DFT results

- Ti(0001)/RbCl(100) Schottky contact: r²SCAN+rVV10 with HSE06 band edges (remark: this method failed a lab check: a barrier's change between two metals on one substrate) E_c − E_F at the interface 0.44 eV, E_F − E_v at the interface 5.85 eV
- crystalline IrRu on amorphous HfO2 with 2 O/nm² between them: DFT-r2SCAN (remark: a learned potential made the glass; this method failed its lab check) eWF 4.923 eV
- Ir(111) on B-terminated aluminium diboride-structured ZrB2(0001): r²SCAN+rVV10 film–substrate separation 1.90 Å
- AgInTe2(110)/CdTe(110) interface: r²SCAN+rVV10 with dielectric-dependent hybrid r²SCAN band edges (remark: not checked against measurements) valence band lineup (AgInTe2 measured from CdTe) 0.39 eV, conduction band lineup (AgInTe2 measured from CdTe) -0.30 eV
- YRh/4H-SiC(000-1) Schottky contact: DFT-r2SCAN energy per unit interface area 1.19 J/m²
- Sb_Si at the MoSi2(001)/Si(110) interface, 0.8×10¹⁴ cm⁻²: DFT-r2SCAN (remark: an idealized interface; this method failed its lab check) electron Schottky barrier height shift, doped minus undoped -0.08 eV
- ZrRu(100) on top of tetragonal HfO2(001): r²SCAN+rVV10 (remark: this method failed a lab check: work of separation) separation work 2.42 J/m²
- interface of CaSnO3 with SrZrxTi1−xO3 (x = 0.25) grown on SrZr0.25Ti0.75O3(001): a dielectric-dependent hybrid + spin-orbit coupling (remark: this method failed a lab check: barrier for electrons) conduction band lineup (SrZr0.25Ti0.75O3 measured from CaSnO3) -0.421 eV